Relaxed structures from a DFT study of interstitial Li at the Si core of the basal 90° Shockley partial in SiC (P63mc)

They can include metastable forms and reference structures, such as a clean host or a free molecule. Learned potentials proposed many of the starting structures, and made any amorphous part.

The defect in the dipole's cell (C448LiSi448, charge +1), relaxed in r2SCAN:
897
Lattice="19.5527 -20.1928 -1.5565 17.7566 20.1928 1.5522 0 0 12.3107" pbc="T T T"
Si 8.973 -2.386 -0.186
C 8.889 -5.504 -0.064
C 17.582 -17.965 -0.013
Si 19.375 -17.342 -0.008
C 19.457 -15.449 -0.01
Si 15.943 -14.793 -0.01
Si 21.245 -14.824 -0.012
C 15.971 -12.904 -0.011
C 21.284 -12.921 -0.014
Si 14.207 -12.272 -0.012
Si 19.513 -12.289 -0.012
Si 24.853 -12.312 -0.021
C 14.204 -10.4 -0.013
C 19.52 -10.396 -0.012
C 24.865 -10.399 -0.015
Si 12.429 -9.788 -0.014
Si 17.742 -9.766 -0.012
Si 23.083 -9.759 -0.013
Si 28.434 -9.765 -0.017
C 12.411 -7.916 -0.019
C 17.719 -7.873 -0.011
C 23.075 -7.847 -0.011
C 28.443 -7.833 -0.011
Si 8.882 -7.352 -0.036
Si 14.169 -7.282 -0.013
Si 19.487 -7.243 -0.011
Si 24.856 -7.206 -0.012
Si 30.237 -7.213 -0.02
C 14.128 -5.405 -0.01
C 19.433 -5.352 -0.01
C 24.828 -5.29 -0.007
C 30.264 -5.294 -0.025
Si 10.643 -4.886 -0.02
Si 5.409 -4.812 -0.022
Si 15.871 -4.748 -0.008
Si 21.195 -4.711 -0.013
Si 32.087 -4.693 -0.013
Si 26.618 -4.634 0.023
C 10.652 -3.056 -0.01
C 5.491 -2.926 -0.019
C 15.771 -2.857 -0.002
C 21.077 -2.814 -0.018
C 32.17 -2.785 -0.018
Si 13.985 -2.254 0.001
Si 3.792 -2.238 0.011
Si 19.256 -2.199 -0.01
Si 24.636 -2.12 0.006
Si 30.391 -2.111 -0.037
C 13.783 -0.366 0.025
C 19.052 -0.313 -0.006
C 36.014 -0.304 -0.005
C 26.571 -2.696 0.082
C 4.056 -0.346 0.071
Si 5.934 0.243 0.122
Si 11.989 0.229 0.069
Si 27.168 0.534 0.379
Si 9.405 0.204 1.2
C 8.072 -3.028 1.362
Si 25.016 0.57 1.36
C 8.967 2.095 1.412
C 20.234 -17.98 1.534
C 22.121 -15.466 1.529
C 16.809 -15.431 1.528
Si 23.921 -14.852 1.521
Si 18.588 -14.807 1.527
C 13.328 -12.877 1.529
C 18.624 -12.912 1.527
C 23.954 -12.939 1.52
Si 16.858 -12.28 1.527
Si 22.179 -12.297 1.525
C 11.549 -10.409 1.526
C 16.859 -10.397 1.526
C 22.19 -10.395 1.526
C 27.54 -10.409 1.521
Si 9.772 -9.805 1.524
Si 15.084 -9.775 1.527
Si 20.407 -9.765 1.527
Si 25.76 -9.759 1.524
C 9.764 -7.942 1.511
C 15.062 -7.893 1.525
C 20.388 -7.864 1.528
C 25.762 -7.833 1.528
Si 11.528 -7.324 1.525
Si 16.822 -7.257 1.528
Si 22.163 -7.233 1.527
Si 27.55 -7.196 1.532
C 6.257 -5.456 1.515
C 11.508 -5.463 1.528
C 16.77 -5.372 1.53
C 22.112 -5.337 1.528
C 27.559 -5.268 1.544
Si 8.029 -4.876 1.456
Si 13.24 -4.786 1.528
Si 18.522 -4.728 1.529
Si 23.882 -4.694 1.524
Si 29.397 -4.674 1.53
C 2.89 -2.871 1.541
C 13.166 -2.896 1.54
C 18.408 -2.834 1.531
C 23.753 -2.796 1.519
C 29.484 -2.773 1.529
Si 6.373 -2.358 1.526
Si 11.394 -2.31 1.525
Si 16.604 -2.217 1.539
Si 21.915 -2.179 1.524
Si 33.125 -2.174 1.527
C 21.688 -0.295 1.525
C 33.364 -0.281 1.502
Si 19.883 0.329 1.537
Si 35.169 0.337 1.525
Si 29.932 0.397 1.533
C 14.38 2.178 1.548
C 19.722 2.22 1.54
C 24.907 2.402 1.549
Si 5.184 2.796 1.544
Si 10.752 2.757 1.514
Si 16.15 2.822 1.544
Si 21.462 2.868 1.537
Si 31.865 2.897 1.547
C 5.249 4.697 1.535
C 10.688 4.66 1.529
C 16.067 4.712 1.541
C 21.395 4.75 1.544
C 31.922 4.781 1.545
Si 7.057 5.307 1.507
Si 12.469 5.315 1.538
Si 17.836 5.356 1.541
Si 28.428 5.465 1.549
C 7.078 7.23 1.525
C 12.444 7.226 1.539
C 17.798 7.251 1.542
C 23.118 7.285 1.547
C 28.426 7.325 1.543
Si 10.655 7.852 1.536
Si 16.012 7.87 1.542
Si 21.34 7.89 1.544
Si 26.651 7.92 1.548
C 10.658 9.772 1.54
C 16.007 9.764 1.543
C 21.328 9.766 1.542
C 26.643 9.778 1.538
Si 14.23 10.401 1.543
Si 19.558 10.397 1.543
Si 24.867 10.385 1.54
C 14.252 12.308 1.546
C 19.572 12.287 1.544
C 24.866 12.251 1.535
Si 16.042 12.928 1.546
Si 21.348 12.899 1.542
C 16.098 14.823 1.549
C 21.39 14.781 1.543
Si 17.895 15.449 1.549
Si 27.713 -2.156 1.561
C 11.154 -0.421 1.591
C 1.347 -0.317 1.552
C 16.389 -0.331 1.556
Si 3.155 0.302 1.568
Si 14.566 0.285 1.581
C 3.355 2.194 1.551
C 30.085 2.289 1.565
Si 26.667 3 1.605
C 26.665 4.849 1.576
Si 23.143 5.409 1.55
C 18.007 17.346 1.555
Si 16.261 17.994 1.552
C 6.746 -0.522 1.758
C 28.146 -0.245 1.77
C 8.277 -0.527 2.471
Li 26.367 -0.707 2.815
Si 8.808 -2.357 2.905
Si 8.882 -7.339 3.045
C 8.878 -5.479 3.019
Si 10.617 -4.831 3.048
Si 24.594 -2.182 3.049
C 24.403 -0.249 2.997
C 30.829 -0.249 3.021
Si 22.533 0.362 3.047
Si 7.942 2.719 2.971
C 7.955 4.642 3.025
C 17.578 -17.963 3.068
Si 19.371 -17.34 3.07
C 19.454 -15.448 3.068
Si 15.956 -14.777 3.069
Si 21.243 -14.823 3.066
C 15.979 -12.894 3.068
C 21.283 -12.921 3.064
Si 14.211 -12.273 3.07
Si 19.512 -12.289 3.066
Si 24.855 -12.314 3.057
C 14.207 -10.402 3.067
C 19.519 -10.397 3.066
C 24.867 -10.4 3.062
Si 12.432 -9.793 3.065
Si 17.74 -9.767 3.067
Si 23.084 -9.76 3.065
Si 28.433 -9.764 3.063
C 12.417 -7.925 3.059
C 17.717 -7.875 3.067
C 23.075 -7.847 3.066
C 28.443 -7.832 3.072
Si 14.172 -7.283 3.063
Si 19.485 -7.245 3.067
Si 24.856 -7.207 3.066
Si 30.238 -7.213 3.075
C 14.131 -5.406 3.063
C 19.431 -5.354 3.069
C 24.827 -5.288 3.066
C 30.266 -5.293 3.084
Si 5.41 -4.817 3.064
Si 15.871 -4.747 3.069
Si 21.192 -4.714 3.068
Si 32.095 -4.701 3.075
Si 26.619 -4.635 3.071
C 5.497 -2.94 3.072
C 10.575 -2.936 3.055
C 15.768 -2.853 3.076
C 21.073 -2.819 3.068
C 32.188 -2.804 3.081
C 26.571 -2.691 3.07
Si 3.787 -2.248 3.08
Si 13.976 -2.247 3.084
Si 19.253 -2.2 3.072
Si 30.428 -2.113 3.075
C 13.697 -0.366 3.138
C 3.974 -0.35 3.11
C 19.042 -0.316 3.07
C 36.004 -0.302 3.076
Si 5.767 0.24 3.146
Si 0.508 0.321 3.094
Si 17.24 0.312 3.084
Si 32.578 0.363 3.053
C 6.069 2.131 3.067
C 11.661 2.12 3.085
C 17.068 2.204 3.08
C 22.352 2.245 3.079
C 32.716 2.257 3.079
Si 2.49 2.83 3.093
Si 13.451 2.783 3.088
Si 18.82 2.845 3.077
Si 24.062 2.941 3.101
Si 34.493 2.873 3.078
Si 29.298 3.025 3.098
C 13.377 4.681 3.079
C 18.74 4.73 3.079
C 24.029 4.805 3.101
C 29.307 4.865 3.086
Si 9.759 5.278 3.063
Si 15.156 5.335 3.081
Si 20.497 5.376 3.081
Si 31.078 5.446 3.084
Si 25.781 5.451 3.109
C 9.758 7.208 3.074
C 15.122 7.239 3.081
C 20.463 7.263 3.082
C 25.769 7.314 3.091
Si 7.978 7.861 3.068
Si 13.333 7.859 3.08
Si 18.682 7.879 3.081
Si 23.992 7.907 3.086
Si 29.312 7.923 3.083
C 13.332 9.767 3.082
C 18.672 9.765 3.081
C 23.983 9.771 3.08
Si 11.554 10.416 3.08
Si 16.899 10.399 3.082
Si 22.21 10.392 3.08
C 11.57 12.342 3.084
C 16.919 12.297 3.084
C 22.217 12.271 3.08
Si 13.369 12.948 3.083
Si 18.701 12.918 3.084
Si 23.99 12.87 3.073
C 18.755 14.808 3.086
C 13.414 14.85 3.085
Si 20.541 15.428 3.084
Si 15.226 15.466 3.087
C 15.332 17.365 3.089
Si 18.914 17.979 3.095
Si 11.818 0.22 3.186
C 27.543 2.405 3.158
Si 27.981 0.646 3.51
Si 8.339 0.213 4.292
C 8.058 -3.007 4.495
Si 30.034 0.555 4.498
C 8.796 2.082 4.502
C 20.233 -17.978 4.608
Si 22.04 -17.359 4.611
C 22.12 -15.464 4.603
C 16.807 -15.433 4.608
Si 23.92 -14.85 4.596
Si 18.587 -14.809 4.608
C 13.323 -12.887 4.608
C 18.624 -12.913 4.606
C 23.954 -12.938 4.596
Si 16.858 -12.28 4.608
Si 22.179 -12.297 4.602
C 11.55 -10.409 4.604
C 16.859 -10.397 4.607
C 22.19 -10.395 4.604
C 27.539 -10.41 4.598
Si 9.773 -9.806 4.599
Si 15.084 -9.773 4.605
Si 20.407 -9.764 4.605
Si 25.76 -9.758 4.602
C 9.765 -7.944 4.584
C 15.061 -7.89 4.604
C 20.39 -7.862 4.606
C 25.76 -7.83 4.606
Si 11.527 -7.321 4.589
Si 16.821 -7.257 4.606
Si 22.165 -7.23 4.606
Si 27.544 -7.184 4.611
C 6.257 -5.462 4.597
C 11.506 -5.458 4.581
C 16.769 -5.371 4.608
C 22.119 -5.331 4.607
C 27.534 -5.241 4.622
Si 8.021 -4.867 4.555
Si 13.246 -4.798 4.602
Si 18.521 -4.728 4.608
Si 23.893 -4.687 4.611
Si 29.344 -4.614 4.608
C 2.893 -2.865 4.621
C 13.18 -2.918 4.612
C 18.407 -2.835 4.611
C 23.786 -2.782 4.612
C 29.343 -2.632 4.606
Si 11.413 -2.364 4.625
Si 6.377 -2.299 4.608
Si 16.606 -2.217 4.615
Si 21.926 -2.177 4.606
Si 33.136 -2.175 4.611
C 1.362 -0.317 4.642
C 16.402 -0.331 4.622
C 21.688 -0.296 4.578
C 33.366 -0.282 4.61
Si 14.591 0.287 4.639
Si 19.882 0.329 4.6
Si 35.167 0.338 4.619
Si 25.095 0.413 4.622
C 3.369 2.189 4.635
C 14.396 2.18 4.621
C 19.718 2.22 4.615
C 24.957 2.294 4.63
C 30.159 2.405 4.628
Si 10.682 2.684 4.598
Si 5.204 2.782 4.627
Si 16.158 2.825 4.619
Si 21.457 2.868 4.617
Si 31.91 2.948 4.623
C 10.655 4.62 4.609
C 5.257 4.687 4.615
C 16.071 4.714 4.618
C 21.392 4.751 4.62
C 31.947 4.816 4.621
Si 7.064 5.293 4.587
Si 12.451 5.295 4.615
Si 17.838 5.357 4.619
Si 23.137 5.421 4.628
Si 28.428 5.456 4.635
C 7.08 7.222 4.603
C 12.436 7.215 4.617
C 17.799 7.252 4.62
C 23.114 7.292 4.624
C 28.426 7.32 4.625
Si 10.653 7.853 4.613
Si 16.013 7.87 4.619
Si 21.338 7.893 4.621
Si 26.651 7.919 4.628
C 10.658 9.772 4.617
C 16.007 9.765 4.62
C 21.327 9.768 4.62
C 26.643 9.776 4.616
Si 14.231 10.403 4.62
Si 19.556 10.397 4.62
Si 24.868 10.387 4.617
C 14.252 12.311 4.622
C 19.571 12.286 4.622
C 24.867 12.256 4.611
Si 16.042 12.929 4.623
Si 21.347 12.899 4.62
C 16.097 14.824 4.625
C 21.389 14.779 4.621
Si 17.895 15.451 4.626
C 18.006 17.349 4.633
Si 16.258 17.994 4.63
Si 27.41 -2.086 4.689
C 6.594 -0.403 4.687
Si 3.182 0.298 4.667
Si 26.67 2.989 4.683
C 26.662 4.841 4.652
C 11.024 -0.534 4.835
C 26.906 -0.221 4.77
C 9.482 -0.554 5.512
Si 8.973 -2.386 5.97
C 17.583 -17.965 6.145
Si 19.375 -17.342 6.148
C 19.457 -15.449 6.146
Si 15.942 -14.793 6.146
Si 21.245 -14.824 6.144
C 15.97 -12.904 6.145
C 21.284 -12.921 6.142
Si 14.207 -12.273 6.145
Si 19.513 -12.288 6.144
Si 24.853 -12.312 6.135
C 14.204 -10.401 6.143
C 19.52 -10.396 6.144
C 24.865 -10.399 6.14
Si 12.429 -9.788 6.142
Si 17.742 -9.766 6.144
Si 23.083 -9.759 6.143
Si 28.433 -9.764 6.138
C 12.411 -7.916 6.136
C 17.719 -7.873 6.145
C 23.075 -7.846 6.145
C 28.442 -7.831 6.144
Si 8.882 -7.352 6.12
Si 14.169 -7.282 6.143
Si 19.487 -7.243 6.145
Si 24.857 -7.205 6.146
Si 30.237 -7.21 6.138
C 8.889 -5.504 6.092
C 14.128 -5.405 6.146
C 19.433 -5.353 6.146
C 30.262 -5.289 6.134
Si 10.643 -4.886 6.135
Si 5.409 -4.812 6.134
Si 15.871 -4.749 6.148
Si 21.195 -4.711 6.146
Si 32.086 -4.692 6.144
C 10.652 -3.056 6.145
C 5.491 -2.926 6.136
C 21.077 -2.814 6.146
C 32.167 -2.785 6.14
Si 19.256 -2.199 6.15
Si 30.385 -2.11 6.133
C 24.228 -0.265 6.103
C 30.657 -0.217 6.094
Si 22.479 0.352 6.129
Si 32.515 0.374 6.133
C 11.688 2.121 6.14
C 22.345 2.246 6.15
Si 7.953 2.722 6.09
C 7.958 4.645 6.125
Si 9.759 5.282 6.143
Si 7.978 7.861 6.145
C 24.828 -5.288 6.151
Si 26.617 -4.625 6.185
C 15.771 -2.857 6.154
C 26.563 -2.682 6.243
Si 13.985 -2.254 6.157
Si 3.792 -2.238 6.166
Si 24.637 -2.121 6.169
C 13.783 -0.366 6.181
C 4.056 -0.346 6.227
C 19.052 -0.313 6.151
C 36.014 -0.304 6.152
Si 11.989 0.229 6.225
Si 0.504 0.323 6.169
Si 17.235 0.311 6.164
C 6.1 2.14 6.183
C 17.066 2.204 6.161
C 32.706 2.258 6.16
C 27.518 2.354 6.226
Si 13.463 2.795 6.152
Si 18.821 2.842 6.158
Si 24.06 2.942 6.158
Si 34.49 2.87 6.161
Si 29.275 2.954 6.182
C 13.381 4.688 6.154
C 18.74 4.729 6.158
C 24.027 4.805 6.159
C 29.295 4.823 6.171
Si 15.158 5.339 6.155
Si 20.498 5.374 6.16
Si 25.781 5.449 6.184
Si 31.067 5.43 6.162
C 9.759 7.21 6.151
C 15.124 7.24 6.157
C 20.463 7.262 6.16
C 25.769 7.313 6.169
Si 13.334 7.858 6.155
Si 18.682 7.879 6.159
Si 23.992 7.907 6.163
Si 29.311 7.924 6.161
C 13.334 9.765 6.157
C 18.672 9.765 6.159
C 23.983 9.771 6.157
Si 11.556 10.411 6.158
Si 16.899 10.399 6.16
Si 22.21 10.392 6.158
C 11.576 12.33 6.162
C 16.919 12.297 6.161
C 22.217 12.27 6.157
Si 13.372 12.946 6.163
Si 18.701 12.918 6.161
Si 23.991 12.867 6.152
C 13.42 14.847 6.167
C 18.755 14.809 6.164
Si 20.541 15.43 6.163
Si 15.229 15.465 6.166
C 15.339 17.364 6.17
Si 18.916 17.98 6.175
Si 5.934 0.243 6.278
Si 27.167 0.541 6.527
Si 9.405 0.204 7.356
C 8.072 -3.028 7.517
Si 8.029 -4.876 7.612
Si 25.075 0.536 7.558
C 8.967 2.095 7.567
C 20.234 -17.98 7.69
C 22.121 -15.466 7.685
C 16.807 -15.432 7.684
Si 23.921 -14.852 7.677
Si 18.586 -14.808 7.683
C 13.326 -12.882 7.684
C 18.623 -12.912 7.682
C 23.954 -12.939 7.676
Si 16.857 -12.281 7.683
Si 22.179 -12.297 7.68
C 11.549 -10.41 7.682
C 16.859 -10.398 7.682
C 22.191 -10.395 7.681
C 27.54 -10.409 7.676
Si 9.772 -9.806 7.679
Si 15.084 -9.776 7.682
Si 20.408 -9.764 7.683
Si 25.761 -9.758 7.679
C 9.764 -7.942 7.666
C 15.062 -7.893 7.681
C 20.39 -7.863 7.684
C 25.762 -7.833 7.683
Si 11.528 -7.324 7.681
Si 16.822 -7.257 7.683
Si 22.165 -7.229 7.684
Si 27.549 -7.192 7.688
C 6.257 -5.456 7.67
C 11.508 -5.463 7.684
C 16.77 -5.372 7.686
C 22.117 -5.332 7.685
C 27.557 -5.268 7.699
Si 13.24 -4.786 7.684
Si 18.522 -4.728 7.686
Si 23.888 -4.68 7.688
Si 29.387 -4.659 7.687
C 2.89 -2.871 7.697
C 13.166 -2.896 7.695
C 18.408 -2.834 7.688
C 23.774 -2.783 7.689
C 29.456 -2.759 7.688
Si 6.373 -2.358 7.681
Si 11.394 -2.31 7.68
Si 16.604 -2.217 7.695
Si 21.932 -2.177 7.687
Si 33.124 -2.175 7.685
C 11.154 -0.421 7.746
C 1.347 -0.317 7.707
C 16.388 -0.331 7.711
C 21.689 -0.294 7.683
C 33.367 -0.281 7.663
Si 3.155 0.302 7.723
Si 14.566 0.285 7.736
Si 19.886 0.329 7.693
Si 35.169 0.337 7.683
Si 29.931 0.399 7.687
C 3.355 2.194 7.706
C 14.38 2.178 7.704
C 19.723 2.22 7.695
C 30.085 2.29 7.718
C 24.912 2.385 7.705
Si 5.184 2.796 7.699
Si 10.752 2.757 7.669
Si 16.15 2.822 7.699
Si 21.464 2.867 7.694
Si 31.863 2.897 7.703
C 5.249 4.697 7.69
C 10.688 4.66 7.685
C 16.067 4.712 7.696
C 21.395 4.75 7.699
C 26.666 4.847 7.73
C 31.922 4.781 7.7
Si 7.057 5.307 7.663
Si 12.469 5.315 7.693
Si 17.835 5.356 7.696
Si 23.144 5.407 7.707
Si 28.427 5.462 7.706
C 7.078 7.23 7.681
C 12.444 7.226 7.695
C 17.798 7.251 7.697
C 23.118 7.284 7.703
C 28.426 7.324 7.699
Si 10.655 7.852 7.692
Si 16.012 7.87 7.697
Si 21.34 7.889 7.699
Si 26.651 7.919 7.705
C 10.658 9.772 7.696
C 16.007 9.764 7.698
C 21.329 9.765 7.697
C 26.643 9.778 7.694
Si 14.23 10.401 7.698
Si 19.558 10.397 7.698
Si 24.867 10.385 7.695
C 14.253 12.308 7.701
C 19.572 12.287 7.699
C 24.866 12.251 7.69
Si 16.042 12.928 7.701
Si 21.348 12.899 7.697
C 16.098 14.823 7.704
C 21.39 14.781 7.698
Si 17.895 15.449 7.705
C 18.007 17.346 7.711
Si 16.261 17.994 7.709
Si 27.665 -2.094 7.764
Si 26.664 2.995 7.76
C 6.746 -0.522 7.913
C 28.155 -0.238 7.89
C 8.277 -0.527 8.626
Si 8.808 -2.357 9.06
Si 7.942 2.719 9.126
C 17.576 -17.964 9.223
Si 19.37 -17.341 9.226
C 19.453 -15.448 9.223
Si 15.951 -14.781 9.224
Si 21.243 -14.823 9.221
C 15.977 -12.897 9.223
C 21.282 -12.921 9.219
Si 14.209 -12.276 9.224
Si 19.511 -12.288 9.221
Si 24.855 -12.314 9.212
C 14.206 -10.404 9.222
C 19.52 -10.396 9.222
C 24.867 -10.4 9.218
Si 12.432 -9.793 9.22
Si 17.741 -9.767 9.222
Si 23.084 -9.759 9.22
Si 28.434 -9.764 9.218
C 12.417 -7.926 9.214
C 17.718 -7.874 9.222
C 23.076 -7.846 9.222
C 28.443 -7.832 9.227
Si 8.882 -7.339 9.2
Si 14.171 -7.283 9.218
Si 19.486 -7.244 9.223
Si 24.858 -7.204 9.222
Si 30.236 -7.209 9.229
C 8.878 -5.479 9.175
C 14.131 -5.406 9.218
C 19.432 -5.353 9.224
C 24.831 -5.29 9.222
C 30.264 -5.29 9.237
Si 5.41 -4.818 9.22
Si 10.617 -4.831 9.204
Si 15.87 -4.747 9.224
Si 21.195 -4.711 9.223
Si 32.091 -4.699 9.229
Si 26.621 -4.626 9.227
C 5.497 -2.94 9.228
C 10.574 -2.936 9.21
C 15.767 -2.853 9.231
C 21.077 -2.818 9.223
C 32.185 -2.803 9.234
C 26.572 -2.689 9.229
Si 3.787 -2.248 9.236
Si 13.976 -2.247 9.239
Si 19.257 -2.2 9.227
Si 24.682 -2.122 9.197
Si 30.418 -2.113 9.225
C 19.041 -0.316 9.224
C 36.004 -0.302 9.233
C 24.41 -0.239 9.15
C 30.821 -0.249 9.176
Si 17.241 0.311 9.238
Si 22.547 0.361 9.2
Si 32.568 0.362 9.211
C 6.069 2.131 9.222
C 11.661 2.12 9.24
C 17.068 2.204 9.235
C 22.353 2.246 9.234
C 32.712 2.255 9.235
Si 2.49 2.83 9.248
Si 13.451 2.783 9.243
Si 18.82 2.845 9.232
Si 34.489 2.872 9.234
C 7.955 4.642 9.18
C 13.376 4.681 9.234
C 18.74 4.73 9.234
C 29.3 4.851 9.24
Si 9.759 5.278 9.219
Si 15.155 5.335 9.236
Si 20.497 5.376 9.236
Si 31.072 5.438 9.239
C 9.758 7.208 9.229
C 15.122 7.239 9.236
C 20.462 7.263 9.237
C 25.77 7.311 9.247
Si 7.978 7.861 9.223
Si 13.333 7.859 9.236
Si 18.682 7.879 9.236
Si 23.993 7.906 9.241
Si 29.311 7.921 9.239
C 13.332 9.767 9.237
C 18.672 9.765 9.236
C 23.983 9.771 9.235
Si 11.554 10.417 9.235
Si 16.899 10.399 9.237
Si 22.211 10.392 9.236
C 11.569 12.343 9.239
C 16.92 12.297 9.239
C 22.217 12.271 9.235
Si 13.369 12.949 9.239
Si 18.701 12.918 9.239
Si 23.99 12.869 9.228
C 18.755 14.807 9.242
C 13.413 14.85 9.24
Si 20.541 15.427 9.24
Si 15.226 15.466 9.242
C 15.331 17.365 9.245
C 13.697 -0.366 9.293
C 3.974 -0.35 9.265
Si 5.767 0.24 9.301
Si 11.818 0.22 9.341
Si 0.508 0.321 9.25
C 27.527 2.376 9.307
Si 24.068 2.932 9.254
Si 29.279 3.001 9.252
C 24.03 4.801 9.255
Si 25.782 5.447 9.264
Si 18.915 17.979 9.25
Si 27.875 0.565 9.603
Si 8.339 0.213 10.448
Si 29.971 0.54 10.632
C 9.765 -7.944 10.739
Si 11.527 -7.321 10.744
C 11.506 -5.458 10.736
Si 8.021 -4.867 10.711
C 8.058 -3.007 10.65
C 21.684 -0.295 10.727
Si 25.116 0.389 10.745
C 8.796 2.082 10.657
Si 7.064 5.293 10.742
C 20.233 -17.978 10.763
Si 22.04 -17.359 10.766
C 22.12 -15.464 10.759
C 16.805 -15.434 10.762
Si 23.92 -14.85 10.751
Si 18.586 -14.809 10.763
C 13.322 -12.889 10.763
C 18.623 -12.913 10.761
C 23.954 -12.938 10.751
Si 16.857 -12.281 10.762
Si 22.179 -12.297 10.757
C 11.549 -10.409 10.759
C 16.859 -10.397 10.762
C 22.191 -10.395 10.759
C 27.539 -10.41 10.753
Si 9.773 -9.806 10.754
Si 15.084 -9.773 10.76
Si 20.408 -9.763 10.76
Si 25.761 -9.758 10.757
C 15.061 -7.89 10.759
C 20.392 -7.861 10.761
C 25.761 -7.832 10.761
Si 16.822 -7.256 10.761
Si 22.168 -7.226 10.76
Si 27.545 -7.185 10.765
C 6.257 -5.462 10.752
C 16.769 -5.371 10.763
C 22.124 -5.326 10.761
C 27.536 -5.248 10.776
Si 13.246 -4.797 10.758
Si 18.521 -4.728 10.763
Si 23.9 -4.674 10.758
Si 29.342 -4.611 10.762
C 2.893 -2.866 10.776
C 13.18 -2.918 10.767
C 18.406 -2.835 10.765
C 23.809 -2.768 10.751
C 29.339 -2.632 10.76
Si 11.413 -2.364 10.78
Si 6.377 -2.299 10.764
Si 16.605 -2.217 10.77
Si 21.942 -2.175 10.754
Si 33.135 -2.175 10.763
Si 27.385 -2.07 10.82
C 6.594 -0.403 10.843
C 1.362 -0.317 10.797
C 16.402 -0.331 10.777
C 33.361 -0.282 10.766
Si 3.182 0.298 10.823
Si 14.591 0.287 10.794
Si 19.882 0.328 10.752
Si 35.164 0.338 10.775
C 3.369 2.188 10.79
C 14.396 2.18 10.777
C 19.717 2.22 10.769
C 24.956 2.285 10.787
C 30.14 2.389 10.782
Si 10.682 2.684 10.753
Si 5.204 2.782 10.783
Si 16.158 2.825 10.774
Si 21.457 2.868 10.769
Si 31.894 2.938 10.776
Si 26.667 2.974 10.833
C 10.655 4.62 10.764
C 5.257 4.687 10.77
C 16.071 4.714 10.773
C 21.392 4.751 10.775
C 26.663 4.832 10.807
C 31.941 4.808 10.776
Si 12.451 5.295 10.77
Si 17.838 5.357 10.774
Si 23.137 5.421 10.78
Si 28.427 5.449 10.789
C 7.08 7.222 10.758
C 12.436 7.215 10.772
C 17.799 7.252 10.775
C 23.114 7.292 10.779
C 28.426 7.315 10.78
Si 10.653 7.853 10.768
Si 16.013 7.87 10.774
Si 21.338 7.892 10.776
Si 26.651 7.917 10.782
C 10.658 9.772 10.772
C 16.007 9.765 10.775
C 21.327 9.768 10.775
C 26.643 9.775 10.771
Si 14.231 10.403 10.775
Si 19.557 10.397 10.776
Si 24.868 10.386 10.772
C 14.252 12.311 10.777
C 19.571 12.286 10.777
C 24.867 12.255 10.767
Si 16.042 12.929 10.778
Si 21.347 12.898 10.775
C 16.097 14.824 10.78
C 21.389 14.779 10.776
Si 17.895 15.451 10.781
C 18.006 17.349 10.788
Si 16.258 17.994 10.786
C 11.024 -0.534 10.99
C 26.89 -0.237 10.962
C 9.482 -0.554 11.667
C 24.216 -0.264 12.239
C 30.637 -0.218 12.243
Si 7.953 2.722 12.245
Si 0.503 0.323 12.323
Si 17.235 0.312 12.319
Si 22.47 0.352 12.273
Si 32.502 0.373 12.283
C 6.1 2.14 12.338
C 11.688 2.121 12.296
C 17.066 2.204 12.316
C 22.343 2.247 12.305
C 32.7 2.257 12.313
Si 13.463 2.795 12.307
Si 18.82 2.842 12.312
Si 24.057 2.948 12.301
Si 29.27 2.947 12.335
Si 34.486 2.869 12.315
C 7.958 4.645 12.28
C 13.381 4.688 12.309
C 18.74 4.729 12.313
C 24.026 4.809 12.313
C 29.292 4.818 12.327
Si 9.759 5.282 12.298
Si 15.159 5.338 12.31
Si 20.498 5.374 12.314
Si 25.782 5.447 12.337
Si 31.065 5.426 12.317
C 9.759 7.21 12.306
C 15.124 7.24 12.312
C 20.463 7.262 12.315
C 25.769 7.311 12.323
Si 7.978 7.861 12.3
Si 13.334 7.858 12.31
Si 18.682 7.879 12.314
Si 23.993 7.906 12.318
Si 29.311 7.923 12.315
C 13.334 9.764 12.312
C 18.672 9.765 12.315
C 23.983 9.771 12.312
Si 11.556 10.411 12.312
Si 16.899 10.399 12.315
Si 22.211 10.391 12.313
C 11.576 12.33 12.316
C 16.919 12.297 12.317
C 22.217 12.27 12.313
Si 13.371 12.946 12.318
Si 18.701 12.918 12.316
Si 23.991 12.867 12.308
C 13.42 14.847 12.321
C 18.755 14.809 12.319
Si 20.541 15.43 12.318
Si 15.229 15.465 12.321
C 15.338 17.364 12.324
Si 18.916 17.98 12.33
C 27.512 2.347 12.391
